DFT results

HSE06 + transition-state theory with a kT/h prefactor predicts that V_O defect in the interface region of a-Y₂O₃ on a-SiO₂ (1.3 Å into the amorphous Y2O3 from interface 1, total charge 0, reaction: among the atoms of the O vacancy + H2, a step that breaks Y-O, Y-H, Y-O and Y-H and forms Y-H, Y-O, Y-H and Y-H) (remark: one path at one site in one model; a more direct path may be much lower; an end point may not be fully relaxed; more than one step, with one saddle converged; not checked against measurements) has a decadic logarithm of the forward rate constant in 1/s, corrected for zero-point energy, at 125 °C of -4.9 and a decadic logarithm of the forward rate constant in 1/s, corrected for zero-point energy, at 400 °C of 2.6.
r2SCAN meta-GGA gives W on Zn's site in zinc-blende ZnS [F-43m] a Bader charge on W for defect charge state q = +3 of 1.78 e, a Bader charge on W for defect charge state q = +2 of 1.63 e and a Bader charge on W for defect charge state q = 0 of 1.17 e.